Computed values

DFT (r2SCAN) run on ordered CdTe0.2Se0.8(11-21) surface (#156) finished: surface energy = 0.34 J m-2